DFT results

Formula  Space group  Case  Method  Remark  Result
Pb2SeTe  R-3m  (11-20) surface, 6.7 Å film  PBE  -  vacuum work function 4.38 eV
trigonal ordered Ge0.875Si0.125  P3m1, #156  -  r²SCAN  -  calculated max. energy gap near E_F 0.374 eV; calculated energy gap between occupied and unoccupied states 0.374 eV
hexagonal niobium(IV) selenide (NbSe2)  P6_3/mmc, #194  ultrathin sheet, 1-layer  PBE  doubtful: it includes the strain energy of another functional's geometry  formation energy -0.87 eV per atom
tetragonal Sr2HfSnO6 (strontium hafnium tin oxide)  I4/m, #87  -  SevenNet-0+D3(BJ) (machine-learned potential)  without LO-TO splitting  ω_max(Γ) 770 cm^-1